We ran HISS on a freestanding sheet of Ti2MnTe6 [C2/m] (number of layers: 2) and found that its calculated bandgap is 0.00 eV. When the (10-10) surface of ScZr2Zn6 [P6/mmm] (12.8 Å film) is calculated with r2SCAN, the calculated bandgap is 0.00 eV. We ran r²SCAN+rVV10 on a potassium bisulfide(11-20) slab [R3m] (film 7.4 angstroms in thickness) and found that its calculated bandgap is 3.53 eV. When NiCu6 [P-1] is calculated with HSE06, the calculated bandgap is 0.00 eV.